Calculated properties

Task: estimate the r²SCAN result for Cu2CdO4 (I4_1/amd).
Answer: enthalpy of formation -0.80 eV atom⁻¹

Q: What does r²SCAN+U give for PbCu6MnW8O32 (P1)?
A: The enthalpy of formation is -1.81 eV atom⁻¹.

Q: What does r²SCAN give for Li3Sn7Te10 (P4/mmm)?
A: The enthalpy of formation is -0.42 eV atom⁻¹.

Q: What does r²SCAN+D4 give for TiV2Te3 (P6_322)?
A: The enthalpy of formation is -0.67 eV atom⁻¹.

Q: What does r²SCAN+U+rVV10 give for CuGa3O5 (C2/m)?
A: The enthalpy of formation is -1.89 eV atom⁻¹.

Task: estimate the r²SCAN+rVV10 result for Ba3BiO5 (C2).
Answer: enthalpy of formation -2.38 eV atom⁻¹

Q: What does r²SCAN+U give for Cu3WO6 (Pa-3)?
A: The enthalpy of formation is -1.35 eV atom⁻¹.

Q: What does r²SCAN give for Mg3Al2O6 (R-3m)?
A: The enthalpy of formation is -3.06 eV atom⁻¹.

Q: What does r²SCAN+U give for CuVO4 (C2/c)?
A: The enthalpy of formation is -1.56 eV atom⁻¹.

Q: What does r²SCAN+rVV10 give for Fe2SbAs3 (P21)?
A: The enthalpy of formation is -0.08 eV atom⁻¹.

Task: estimate the HSE06 result for RbBaSrYTi4O12 (P2/c).
Answer: enthalpy of formation -3.19 eV atom⁻¹

Q: What does r²SCAN+U give for ScMoO3 (R3c)?
A: The enthalpy of formation is -2.91 eV atom⁻¹.

Q: What does r²SCAN+rVV10 give for InIrTeS3 (P3m1)?
A: The enthalpy of formation is -0.36 eV atom⁻¹.

Task: estimate the r²SCAN result for SrMg2Al2N4 (P4/m).
Answer: enthalpy of formation -1.27 eV atom⁻¹

Q: What does r²SCAN+rVV10 give for KSn2Sb2 (R-3m)?
A: The enthalpy of formation is -0.26 eV atom⁻¹.

In experiments on CoAl (ξ), the formation enthalpy is -110 kJ/mol.
Task: estimate the r²SCAN result for CoAl (Imma).
Answer: enthalpy of formation -0.40 eV atom⁻¹

Task: estimate the HSE06 result for CuHg2PCl2 (I4_1/amd).
Answer: enthalpy of formation -0.47 eV atom⁻¹

Task: estimate the r²SCAN+U result for CuPtO3 (P-1).
Answer: enthalpy of formation -0.70 eV atom⁻¹

Task: estimate the r²SCAN result for Cs3Pa3As2P4 (P-3m1).
Answer: enthalpy of formation -1.02 eV atom⁻¹

Q: What does r²SCAN+rVV10 give for KCa11Sb6 (I4/mmm)?
A: The enthalpy of formation is -1.02 eV atom⁻¹.

Task: estimate the r²SCAN+rVV10 result for Ca2SnS4 (Pnma).
Answer: enthalpy of formation -1.62 eV atom⁻¹

Q: What does r²SCAN+rVV10 give for NaSbSe2 (C2/c)?
A: The enthalpy of formation is -0.76 eV atom⁻¹.

Q: What does r²SCAN give for GaZr3Sn3NbTe4 (C2)?
A: The enthalpy of formation is -0.65 eV atom⁻¹.

Q: What does r²SCAN give for BaLaMgNbO6 (R3)?
A: The enthalpy of formation is -3.29 eV atom⁻¹.